Computed values

When CrB6H16 [#2] is calculated with r2SCAN + SOC, the chromium orbital moment m_orb for the [1 0.35 0.28] spin direction is -0.026 μB and the chromium orbital moment m_orb for the [−0.02 1 0.10] spin direction is -0.010 μB. We ran r2SCAN + SOC on GaVF4 [#15] and found that its vanadium orbital moment m_orb for the [1 0 −0.05] spin direction is -0.041 μB. When La2MgFeC [P4/mmm] is calculated with r2SCAN + SOC, the orbital magnetic moment of iron with spins along the a axis is 0.036 μB. We ran r2SCAN + SOC on Sc8FeAl2 [#12] and found that its iron orbital moment m_orb for the [−0.10 0 1] spin direction is 0.035 μB and its Fe orbital magnetic moment (spin quantization axis along b) is 0.033 μB. When ZrMn2Ni9 [#123] is calculated with r2SCAN + SOC, the Mn orbital moment for magnetization along the c axis is 0.014 μB and the orbital magnetic moment of manganese with spins along the a axis is 0.013 μB. We ran r2SCAN + SOC on Fe(SO4)2 [#12] and found that its iron orbital moment m_orb for the [0.47 0 1] spin direction is 0.008 μB and its Fe orbital magnetic moment (spin quantization axis along b) is 0.019 μB. We ran r2SCAN + SOC on K2GeVF6 [#2] and found that its vanadium orbital moment m_orb for the [0.46 1 −0.28] spin direction is -0.028 μB and its vanadium orbital moment m_orb for the [−0.81 1 −0.96] spin direction is -0.028 μB. When Fe3Ir [#194] is calculated with r2SCAN + SOC, the Ir orbital magnetic moment (spin quantization axis along b) is 0.003 μB and the Ir orbital moment for magnetization along the c axis is 0.004 μB. We ran r2SCAN + SOC on Sc5Co2Pt [#140] and found that its Co orbital moment for magnetization along the c axis is 0.032 μB and its orbital moment μL of Co with magnetisation parallel to [110] is 0.028 μB. When TiV2 [#194] is calculated with r2SCAN + SOC, the Ti orbital moment for magnetization along the c axis is -0.008 μB. We ran r2SCAN + SOC on Y2MnPt3Si4 [#115] and found that its orbital magnetic moment of manganese with spins along the a axis is 0.044 μB and its Mn orbital magnetic moment (spin quantization axis along b) is 0.041 μB. We ran r2SCAN + SOC on Nb6MnRu [#139] and found that its Mn orbital moment for magnetization along the c axis is 0.008 μB and its orbital magnetic moment of manganese with spins along the a axis is 0.007 μB. When Mn2Pt5Zn [#55] is calculated with r2SCAN + SOC, the orbital magnetic moment of manganese with spins along the a axis is 0.026 μB and the Mn orbital magnetic moment (spin quantization axis along b) is 0.025 μB. We ran r2SCAN + SOC on Hf2Co3Ni4 [#69] and found that its orbital magnetic moment of hafnium with spins along the a axis is -0.018 μB. When Ti5FeCo6 [Immm] is calculated with r2SCAN + SOC, the Fe orbital moment for magnetization along the c axis is 0.054 μB and the Fe orbital magnetic moment (spin quantization axis along b) is 0.053 μB. We ran r2SCAN + SOC on Hf3Zr3CrBi2 [#189] and found that its Zr orbital moment for magnetization along the c axis is -0.008 μB and its orbital magnetic moment of zirconium with spins along the a axis is -0.012 μB.